1. tetragonal BeHg3S4 (space group I-42m, no. 121): r2SCAN+SOC (remark: The undoped crystal's own electrons and holes change the coefficient by 10 μV/K or more up to 10¹⁸ per cm³ at 900 K, and the second set's often at heavier doping and lower temperature too. Those values hang on the gap, and on giving electrons and holes the same relaxation time. r2SCAN usually makes a gap too narrow. HSE06 gives these bands a gap of 1.38 eV) S (undoped, τ ∝ 1/DOS, 600 K) -627 uV/K, S (undoped, τ ∝ 1/DOS, 900 K) -399 uV/K